{"formula": "Ca2CoC", "sg": "I-42d", "case": "Ba substituting for Ca, 1 in 12", "xc": "r2SCAN+SOC", "remark": "doubtful: it includes the strain energy of another functional's geometry", "substitution energy E_sub [eV]": 0.54}
{"formula": "B2 O6 Pt1 Sr1", "sg": "#148", "case": "In incorporated on the B sublattice, 1-in-8 replacement", "xc": "HSE06", "substitution energy E_sub [eV]": 4.43}
{"formula": "intermetallic Hf₄FeGa", "sg": "#124", "case": "Pb incorporated on the Ga sublattice, 1-in-4 replacement", "xc": "HSE06", "substitution energy E_sub [eV]": 0.88}
{"formula": "silica", "sg": "#19", "case": "Li incorporated on the Si sublattice (site 1 of 2), 1-in-8 replacement", "xc": "r2SCAN+D3(BJ)", "remark": "doubtful: it includes the strain energy of another functional's geometry", "substitution energy E_sub [eV]": 10.89}